DFT results

PBEsol predicts that CdNiO2 in R-3m has a total magnetic moment per atom of 0.00 μB/atom. PBE0 predicts that CrVO3 in R32 (biaxially strained by +2% in the (0001) plane) has a total magnetic moment per atom of 0.00 μB/atom. r²SCAN gives YCo2Pb2 in I4/mmm a total magnetic moment per atom of 0.52 μB/atom. PBEsol gives Ba2CoMoO6 in P4/mmm a total magnetic moment per atom of 0.29 μB/atom. PBE+U predicts that Ca2CrPO6 in Cmc21 has a total magnetic moment per atom of 0.00 μB/atom. RPBE+U predicts that a 2D form of NiO8Cl2 (in-plane εxx = εyy = +1%) has a total magnetic moment per atom of 0.18 μB/atom. PBE+U gives SrNb2V2O11 in R-3m a total magnetic moment per atom of 0.00 μB/atom. PBEsol gives Fe6PdNi in P4/mmm (biaxially strained by -3% in the (001) plane) a total magnetic moment per atom of 2.09 μB/atom. In the lab, unstrained MnCr2O4 (spinel, Fd-3m) shows a saturation moment per atom of 0.166 μB. PBEsol+U predicts that manganese chromite in F-43m (biaxially strained by +1% in the (001) plane) has a total magnetic moment per atom of 0.86 μB/atom. RPBE gives CsVBr3 in P6_3/mmc (biaxially strained by +4.5% in the (10-10) plane) (remark: not the ground state) a total magnetic moment per atom of 0.60 μB/atom. r²SCAN gives GeCo in Pm-3m (spins ferromagnetic) a total magnetic moment per atom of 0.47 μB/atom. vdW-DF-C09 predicts that Li4Fe3CoS8 in R-3m has a total magnetic moment per atom of 0.19 μB/atom. HSEsol gives a 2D form of NiTiO2Br2 a total magnetic moment per atom of 0.33 μB/atom. LDA gives neodymium cuprate in I4/mmm (ε_[001] = +1.5%, uniaxial) a total magnetic moment per atom of 0.80 μB/atom. PBEsol predicts that Fe3CoNi in R3m (pressure: 1.5 GPa) (remark: doubtful) has a total magnetic moment per atom of 1.60 μB/atom. WC predicts that CoF2 in P42/mnm (+6.75% shear strain between [100] and [001]) has a total magnetic moment per atom of 1.00 μB/atom.